Calculated properties

Q: What does r2SCAN give for a manganese-on-carbon substitution in Ti3SiC2 (P6_3/mmc)?
A: The Mn Bader charge is -0.58 e, the local magnetic moment on Mn is 1.17 μ_B, the V_rel is 9.1 Å^3, the minimum Mn-Ti distance is 1.96 Å and the minimum Mn-C distance is 2.12 Å.

Task: estimate the LDA result for polar orthorhombic (Pca21) Hf0.5Zr0.5O2 with La on 6.25% of the cation sites and Cl on 3.12% of the anion sites (stress-free, one quasi-random Hf15Zr15La2O62Cl2 cell, uniform polarization reversal with oxygen crossing the cation planes, through Pbcm) (remark: the same calculation in r2SCAN+rVV10 missed its lab check; real films switch at far lower fields).
Answer: intrinsic coercive field from the maximum slope of the switching path, forward 14.8 MV/cm and backward intrinsic coercive field (maximum-slope estimate from the switching path) 13.6 MV/cm

Q: What does r2SCAN ΔSCF on r2SCAN+rVV10 geometries give for a surface O atom (bonded to Ga and 2 Zn; 2.8 Å below the adsorbate-free surface's top heavy atom) beside intact adsorbed (3-dimethylaminopropyl)dimethylindium on amorphous InGaZnO4 with 6.9 OH per nm² (coverage 0.86 per nm²) (remark: its lab check passed, but had no case like this; one small patch, and a learned potential made the glass; the surface is metastable, as it has a lower form; partly dissociated, with a bond stretched by over 18%; a bond of the surface opens)?
A: The O 1s binding energy (referenced to the vacuum level of the adsorbate-free surface, calibrated to one measured line) is 534.85 eV, the O 1s chemical shift referenced to the substrate's own O 1s line is 0.31 eV, the initial-state component of the O 1s binding energy shift with respect to the substrate line is -0.14 eV and the core-hole screening contribution to the O 1s BE shift relative to the substrate signal is 0.45 eV.

Task: estimate the r2SCAN result for a Ca_Ga-V_N pair in wurtzite gallium(III) nitride (lowest-energy configuration for each charge state) (remark: not checked against measurements).
Answer: (+1/+2) CTL above the VBM 0.24 eV, pressure dependence of the (+2/+1) level above EV, d(ET − EV)/dP -23 meV/GPa and linear pressure coefficient of E_CBM − ε(+2/+1) 59 meV/GPa

Q: What does ωB97M-V/SMD//B3LYP-D4 give for NH2O⁻ attack on a SiH2(OH)-GeH3 cluster representing SiGe with Si–Ge bond rupture in aqueous medium (associative pathway, 3 additional explicit waters, etchant concentration 1 mol/L) (remark: this method missed its lab check)?
A: The reactant complex (RC) electronic energy relative to infinitely separated reactants is -77.6 kJ mol⁻¹, the ΔE_elec of TS1 (Si–O formation, H transfer) vs. separated reactants is -50.6 kJ mol⁻¹, the electronic energy change from the separated reactants to the first intermediate (adduct) is -76.9 kJ mol⁻¹, the electronic energy of TS2 (Si-Ge bond cleavage) relative to the separated reactants is -67.5 kJ mol⁻¹, the electronic energy of the second intermediate (bond cleaved, new group on the central atom) relative to the separated reactants is -88.0 kJ mol⁻¹ and the TS3 electronic energy (H transfer, vs. free reactants) is -64.6 kJ mol⁻¹.

Q: What does r2SCAN+rVV10 give for the band of the bend of OH bonded to Si (mixed with the Si-O stretch of OH bonded to Si; 2 modes per cell) at the reacting site before the step O-SiMe3* + InMe3 → O-InMe2* + SiMe4 (earlier: SiMe3(NMe2) binds at O-H and loses NMe2 as HNMe2) on α-cristobalite SiO2(101) with 4.9 single silanols per nm² (1.6 nm² cell) (remark: such values missed their lab check in r2SCAN+rVV10)?
A: The ν̃_harm of the band's lowest-wavenumber component is 889 1/cm, the ω_harm (highest mode of the band) is 902 1/cm, the ν̃_harm (E ⊥ surface) is 902 1/cm and the harmonic wavenumber for an electric field parallel to the surface is 897 1/cm.

Task: estimate the DD-PBE0 on HSE06 geometries result for a N_C-S_C pair in cubic carbon (Fd-3m) (charge +2, spin 1/2, about C3v symmetry, nucleus: C with 4 C at 1.53 to 1.55 Å, 3.17 Å from the atom with the most spin, mean of 6 alike).
Answer: carbon-13 contact hyperfine coupling 6.76 MHz, ¹³C anisotropic hyperfine parameter b (A∥ = a + 2b) 0.83 MHz and spin-up minus spin-down electron count in the atom's Voronoi cell 0.005 electrons

Task: estimate the r2SCAN result for As on Si's site with added H near the interface of SiO2 on Si0.75Ge0.25(001) strained to Si (d_int = 3.5 Å (in Si0.75Ge0.25, from interface #1)) (remark: one site in one model; the passivant doesn't stay bonded at the defect; its depth differs with its charge; not checked against measurements).
Answer: Eb vs. free H atom (EF = EV of Si0.75Ge0.25, positive when bound) 1.14 eV, binding energy relative to an isolated H atom with the Fermi level at midgap of Si0.75Ge0.25 (positive = bound) 1.43 eV and binding energy relative to an isolated H atom with the Fermi level at the conduction band minimum of Si0.75Ge0.25 (positive = bound) 1.71 eV

Task: estimate the LDA on r2SCAN+rVV10 geometries result for a shorted capacitor of wurtzite Al0.67Sc0.33N (0001) between Pt(111) electrodes (8 cation planes thick, ordered alloy with zigzag chains of the rarer cation, fcc Pt strained to fit the film, abrupt single-domain model, with Sc in place of all the outermost cations at its top interface, polarized toward the top interface) (remark: not checked against measurements; a band edge may be pinned at the Fermi level).
Answer: electric field across the film thickness (negative when opposing the polarisation) 5.6 MV/cm

Task: estimate the HISS result for an N dangling bond backed by three Ga, with the N replaced by O, near the Si3N4/polar GaN interfaces (1.1 Å deep in GaN, interface 2, N-face (000-1) GaN/Si3N4) (remark: one site in one model; shallow levels aren't counted; the carrier is trapped on other atoms nearby).
Answer: stable charge state q at EF = EV (GaN) 1 e and q (EF at GaN CBM) 0.00 e

Task: estimate the harmonic transition-state theory on optB88-vdW//rev-vdW-DF2 result for Ir(CH2CHCH2)(CO)3* → Ir(CO)3* + CH2CHCH2* on CO/Ir(111) (CO precoverage = 5.6 nm⁻²) (lateral cell area: 1.61 nm²) (remark: the same calculation in rev-vdW-DF2 missed its lab check on clean surfaces' barriers; the barrier may be far too high, as the path may not begin at the reactant's lowest pose; may be too fast, as any rise to the separated fragments isn't counted).
Answer: common logarithm of the reaction probability per surface collision from the gas phase at 300 °C, layer blocking not included 0.0

Q: What does r2SCAN give for an O atom (bonded to 4 In; 2.73 Å from the defect) at an O vacancy with one H 2.8 Å away (charge -1; as H on metal; the missing O was bonded to 2 In and 1 Zn; the metals nearest to the vacant site are In at 1.8 Å, Zn at 1.9 Å, In at 2.5 Å, Zn at 2.7 Å and In at 3.6 Å) in amorphous In-Zn mixed oxide with a molar In-to-Zn ratio of 5:1 (remark: not checked against measurements; a learned potential made the glass; it may ionize in a larger cell; metals trap two of the electrons, and in HSE06 such forms are almost never as stable as charge +1; without the cell's charged background, about 0.2 eV higher per unit of positive charge; with the core hole its sign may differ)?
A: The initial-state chemical shift of the O 1s binding energy from its mean in the defect-free film is -0.14 eV and the O 1s binding energy shift in the initial-state approximation, relative to the same atom without the defect is -0.11 eV.